| Formula | Space group | Theory | Remark | top zone-centre optical mode [1/cm] |
|---|---|---|---|---|
| tetragonal KHI2 | I4/mcm, No. 140 | r2SCANh | without LO-TO splitting | 707 |